Within PBEsol, La2P (Pnnm) is found to have a ΔH_f of -0.9 eV/atom.